- gaseous RhOBr, name: bromooxorhodium: ωB97M-V//ωB97X-D3(BJ) (remark: the singlet is spin-contaminated, so the true gap is probably about twice this) electronic energy of the singlet relative to the triplet 0.27 eV
- HfO2 (P42/nmc), Sn on Hf's site: r²SCAN with HSE06 band edges zero phonon line (hole capture at charge -2) 3.85 eV, relaxation energy (hole capture at charge -2) 1.21 eV, mean phonon energy (hole capture at charge -2) 51 meV, lower bound on the Huang Rhys factor (hole capture at charge -2) 23.9, classical barrier to nonradiative capture (hole capture at charge -2) 1.44 eV, emission width at 300 K (hole capture at charge -2) 0.67 eV
- atomic tungsten adsorbed on tetragonal WSi₂(112) with Si termination: optB88-vdW//rev-vdW-DF2 (remark: the same calculation in rev-vdW-DF2 missed its lab check) formation energy (against W(s)) 1.44 eV
- diamond cubic Si, substitutional Se dopant (Se_Si), charge +1, spin 1/2, about Td symmetry, nucleus: Si with 4 Si at 2.36 Å, 4.5 Å from the atom with the most spin, mean of 6 alike: r²SCAN on HSE06 geometries net spin on the atom (in its Voronoi cell) 0.000 electrons
- bare Co(0001) surface, acetic acid adsorbed, 0.84 nm² cell: r²SCAN+rVV10 shortest distance from the molecule's O to the surface's Co 2.03 Å, elongation of the molecule's most stretched O-H bond on adsorption 3 %, net Bader charge of the adsorbed molecule -0.06 e
- amorphous oxide of Ga and Zn in the atomic ratio 1:5, Ga atom (neighbours O at 1.85, 1.85 and 1.89 Å; nearest metal Zn at 2.61 Å; 2.51 Å from the defect) with the most spin in its sphere at an O vacancy holding one H (charge 0; as H on metal; the missing O was bonded to 2 Ga and 1 Zn; nearest metals Ga at 1.9 Å, Ga at 2.0 Å, Ga at 2.5 Å, Zn at 2.5 Å and Zn at 3.1 Å): LAK on r²SCAN geometries (remark: a learned potential made the glass; this form is never the stable one in HSE06) net s spin on the atom (in its PAW sphere) 0.099 electrons, net p spin on the atom (in its PAW sphere) 0.114 electrons, net d spin on the atom (in its PAW sphere) 0.004 electrons
- HF-mediated Si–O bond scission in the SiO₂ model cluster SiF₃-OSi(OH)F₂ in water, 3 further explicit waters, etchant at 1 mol/L, associative path: PBE0-D3(BJ)/SMD//B3LYP-D4 (remark: this method missed its lab check) Gibbs energy barrier at 25 °C (largest rise from the reactants or any minimum reached first) 24.3 kJ/mol, log10 of the Eyring rate per bond in s⁻¹ (25 °C, 1 mol/L of etchant) 8.5
- splitting of adsorbed SiHI₂ into adsorbed SiI₂ and one hydrogen adatom on the silicon-terminated (210) face of TiSi (axis lengths b < c < a): r²SCAN+rVV10//rev-vdW-DF2 (remark: the same calculation in rev-vdW-DF2 missed its lab check; a bond is so stretched that an adsorbate may be little more than its pieces; the barrier may be far too high, as the path may not begin at the reactant's lowest pose) activation barrier from the adsorbed reactant 0.46 eV
- TaF₅ adsorbed on the clean C54 TiSi₂(001) surface, coverage 0.64 per nm², intact: r²SCAN+rVV10 (remark: the thin slab distorts; the surface is metastable, as it has a lower form; at best metastable, as a reacted form is lower in r2SCAN+rVV10) shortest bond from adsorbate Ta to surface Si 2.62 Å, shortest bond from adsorbate F to surface Ti 2.02 Å, largest change in Ta-F bond length on adsorption 0.203 Å
- gas-phase ligand-exchange reaction BBr₃ + Al(CH₃)₃ → BBr₂CH₃ + Al(CH₃)₂Br: ωB97M-V//ωB97X-D3(BJ) Eckart tunneling factor at the highest transition state (100 °C) 1, Eckart tunneling factor at the highest transition state (200 °C) 1, Eckart tunneling factor at the highest transition state (300 °C) 1, Eckart tunneling factor at the highest transition state (400 °C) 1
- In-Ga-Zn oxide (amorphous, 1:3:6 metal atomic ratio), H atom (neighbours Zn at 1.56 Å (which has 3 O); nearest O at 2.62 and 2.67 Å) at interstitial H (charge -1; as H on metal; nearest metals Zn at 1.6 Å, Ga at 2.4 Å, Zn at 2.8 Å, Zn at 2.9 Å and Zn at 3.0 Å): r2SCAN (remark: such values missed their lab check, which had only other elements; a learned potential made the glass; usually not the lowest form at this charge) quadrupole coupling C_Q of ²H 0.071 MHz, field-gradient asymmetry η 0.02
- the (10-14)[1-210] symmetric tilt grain boundary in AlB2-type TiB2: r2SCAN (remark: not checked against measurements) work of separation 5.19 J/m²
- wurtzite ZnO (P6₃mc, No. 186), vacancy-vacancy pair (v_O–v_Zn), in its lowest form at each charge: HSE06 (remark: not checked against measurements) transition level above valence band (+1/0) 0.49 eV, pressure coefficient of the transition level's height above the valence band (+1/0) -17 meV/GPa, pressure coefficient of the transition level's depth below the conduction band (+1/0) 33 meV/GPa
- gaseous Zr(SiCl3)Cl3, name: trichloro(trichlorosilyl)zirconium: binary-encounter-Bethe (BEB) theory on Hartree-Fock orbitals with an ωB97M-V threshold (remark: not checked against measurements; Hartree-Fock's electronic state may differ from DFT's) electron-impact ionization rate coefficient (Maxwellian electrons, kT = 2 eV) 3.5e-16 m³/s, electron-impact ionization rate coefficient (Maxwellian electrons, kT = 3 eV) 3.5e-15 m³/s, electron-impact ionization rate coefficient (Maxwellian electrons, kT = 5 eV) 2.7e-14 m³/s, electron-impact ionization rate coefficient (Maxwellian electrons, kT = 10 eV) 1.6e-13 m³/s
- amorphous SiO2 with 4.1 OH per nm², reaction [C2H3O2]* + Ta(NMe2)5 → NMe2* + [C2H3O2]Ta(NMe2)4 (Ta(NMe2)5 = pentakis(dimethylamido)tantalum) at a full inhibitor layer of acetic acid (bound by AcOH + OH* → C2H3O2* + H2O; 3.4 per nm²), less one molecule per cell,, 1.45 nm² cell: r²SCAN+rVV10 (remark: an unconfirmed saddle; one patch of a glass that a learned potential made; the slab has a lower form) Bader charge of the reacting Si atom at the transition state 3.26 e, Bader charge of the reacting O atom at the transition state -1.29 e, Bader charge of the reacting Ta atom at the transition state 2.71 e, Bader charge of the reacting N atom at the transition state -1.44 e
- Cl-terminated Si(001)-(2×1), neutral C atom on Si's site, 2.36 nm² cell: HSE06-D3(BJ)//r²SCAN+rVV10 (remark: r2SCAN+rVV10 missed its lab check) segregation energy from the ninth atomic layer to the sixth atomic layer (negative if favourable) -0.03 eV
- a-InGaZnO₄ (low density, 5.53 g/cc), O atom (bonded to 3 In and 1 Zn; 3.99 Å from the defect) at an O vacancy holding one H (charge +1; as H on metal; the missing O was bonded to 3 Ga and 1 Zn; nearest metals Ga at 2.1 Å, Zn at 2.2 Å, Ga at 2.4 Å, Ga at 2.5 Å and Ga at 3.1 Å): HSE06 on r²SCAN geometries (remark: such values missed their lab check; a learned potential made the glass; the structure isn't a minimum in HSE06) quadrupole coupling C_Q of ¹⁷O -2.86 MHz
- 2H-phase WS₂ (P63/mmc) with 4.17% Nb-for-W substitution (dopant concentration 7.7×10²⁰ cm⁻³), bulk layered crystal, periodic array of neutral dopants, at the undoped r2SCAN+rVV10 lattice, no spin-orbit coupling: HSE06 on r²SCAN+rVV10 geometries (remark: not checked against measurements) number of free holes per dopant 1, computed band gap of the undoped host 1.576 eV
- individual Y atom on a free-standing 1H-TaS₂ membrane with a single-atom Ta vacancy, at the transition state for passing through: rev-vdW-DF2 distance from the sheet's mid-plane 2.36 Å, Bader charge of Y 1.86 e, Hirshfeld moment of Y 0.00 μB, net spin moment 0 μB, shortest Y-S distance 2.48 Å, deformation energy of the sheet 1.15 eV
- cubic Ir (Fm3̄m, No. 225), cleavage fracture on (211) planes, cut between atomic planes 0.78 Å apart: r2SCAN traction (at a rigid opening of 1.4 Å) 22.4 GPa, traction (at a rigid opening of 1.9 Å) 13.4 GPa, traction (at a rigid opening of 2.6 Å) 5.62 GPa, traction (at a rigid opening of 3.6 Å) 1.40 GPa
- aluminum interstitial in amorphous Al₃O₃N, charge +1, mean over cells: r2SCAN (remark: a learned potential made the glass) Bader charge of Al (at the start of migration) 2.07 e, net spin moment (at the start of migration) 0 μB, distance from Al to its nearest atom (at the start of migration) 1.81 Å, strain energy of the glass (at the start of migration) 6.18 eV
- isolated neutral Li–Sc diatomic system, lowest electronic state found, classical scattering by the repulsive part of the potential, Li striking Sc at rest, by laboratory energy: scalar-relativistic r²SCAN (remark: not checked against measurements) nuclear stopping cross section (at 115 eV) 44.3 eV Å², nuclear stopping cross section (at 346 eV) 60.9 eV Å², nuclear stopping cross section (at 1154 eV) 78.0 eV Å², nuclear stopping cross section (at 3463 eV) 80.1 eV Å²
- decomposition of AlI₃* to AlI₂* + I* on the Al/Ni termination of NiAl(110) in the presence of preadsorbed aluminum (12.8 atoms/nm²), 0.94 nm² cell: rev-vdW-DF2 Al-I distance in the transition state (breaking bond) 3.40 Å, magnitude of the transition state's imaginary frequency (rigid slab) 107 cm-1, net Bader charge on the adsorbate in the transition state -1.26 e, zero-point correction to the forward barrier -0.01 eV
- rhombohedral Cs₄Au₇Sn₂ (R3̄m, No. 166), r2SCAN structure: r²SCAN + spin-orbit coupling + Boltzmann transport with a constant relaxation time (remark: the same calculation in r2SCAN missed its lab check on Hall coefficients for a constant mean free path; a component's sign depends on the scattering that is assumed) ordinary weak-field Hall coefficient at 295 K (negative if electron-like) (field along a) -0.309 ×10⁻¹⁰ m³/C, ordinary weak-field Hall coefficient at 295 K (negative if electron-like) (field along c) -28.6 ×10⁻¹⁰ m³/C, ordinary weak-field Hall coefficient at 295 K (negative if electron-like) (averaged over directions) -9.73 ×10⁻¹⁰ m³/C
- CHCHCHO* + O* → CHCHCO* + OH* on Cu(111): RPBE//rev-vdW-DF2 activation barrier from the separately adsorbed reactants 1.36 eV
- gas-phase reaction Ta(OMe)5 + HF → TaF(OMe)4 + MeOH: PBE0-D3(BJ) (remark: not checked against measurements; the reactants first form a complex; a lower saddle may have been missed; the barrier from the reactants' complex may be much higher) activation enthalpy at 298 K (one step, from separated reactants) -35.0 kJ/mol, activation entropy at 298 K and 1 bar (one step, from separated reactants) -149 J/(mol K)
- clean α-Al₂O₃(0001) surface, Cl atom (bonded to Al of the surface) of reacted SiHCl3 (split into Cl2HSi (on Al and O) and Cl (on Al)), coverage 0.73 per nm²: r²SCAN+rVV10 (remark: other products may be lower) bond length Cl-Al (to the surface) 2.15 Å, height above the adsorbate-free surface's top heavy atom 2.8 Å
- beta-Ga2O3 (C2/m), Li on Ga's site, in its lowest form at each charge: DD-r²SCAN (remark: the supercell may bias an open shell's anisotropy; not checked against measurements) slope of the formation energy with tensile biaxial strain in the (001) plane (charge 0) -64 meV/%, slope of the formation energy with tensile strain under uniaxial stress along [100] (charge 0) -40 meV/%
- trigonal Pd₂Al₃ (P3̄m1, No. 164), 0.2 at.% excess Al: r²SCAN + transition-state theory with r²SCAN vibrations (remark: this method missed its lab check on diffusion in compounds; a lower path may exist) Arrhenius activation energy at 300 °C of the net-transport (not tracer) diffusivity of Pd (along c) 3.16 eV, log10 of the net-transport (not tracer) diffusivity of Pd in cm²/s at 100 °C (along c) -44.2, log10 of the net-transport (not tracer) diffusivity of Pd in cm²/s at 300 °C (along c) -29.2, log10 of the net-transport (not tracer) diffusivity of Pd in cm²/s at 400 °C (along c) -25.1, prefactor of the net-transport (not tracer) diffusivity of Pd (along c) 0.04 cm²/s, activation volume of the net-transport (not tracer) diffusivity of Pd (along c) 1.03 atomic volumes
- isolated neutral Mg–Os diatomic system, lowest electronic state found, classical scattering by the repulsive part of the potential, Os striking Mg at rest, by laboratory energy: scalar-relativistic r²SCAN (remark: not checked against measurements) nuclear stopping cross section (at 883 eV) 667 eV Å², nuclear stopping cross section (at 2648 eV) 1220 eV Å², nuclear stopping cross section (at 8827 eV) 2090 eV Å², nuclear stopping cross section (at 26480 eV) 3150 eV Å²
- 4-atom silver nucleus on the clean TiC(100) surface, unreacted with the surface: RPBE (remark: the same calculation in r2SCAN+rVV10 missed its lab check) energy of the heaped or upright form less the flat-lying form -0.41 eV
- cubic Y₂O₃ (Ia3̄, No. 206), Al-H pair (Al_Y–Hᵢ), in its lowest form at each charge: r2SCAN (remark: not checked against measurements) relaxation volume (charge +1, Fermi level at the valence band top) -7.8 Å³, relaxation volume (charge +1, Fermi level at the conduction band bottom) -3.5 Å³, slope of the formation energy with tensile biaxial strain in the (001) plane (charge +1, Fermi level at the valence band top, minimum over orientations) 48 meV/%, slope of the formation energy with tensile biaxial strain in the (001) plane (charge +1, Fermi level at the valence band top, maximum over orientations) 98 meV/%, slope of the formation energy with tensile strain under uniaxial stress along [110] (charge +1, Fermi level at the valence band top, minimum over orientations) -25 meV/%, slope of the formation energy with tensile strain under uniaxial stress along [110] (charge +1, Fermi level at the valence band top, maximum over orientations) 71 meV/%